{"compound": "Rb2CaH4", "space_group": "I4/mmm", "method": "r²SCAN+U ΔSCF, scaled to measurement", "estimated energy of the first Ce³⁺ 4f–5d absorption band [eV]": 2.19}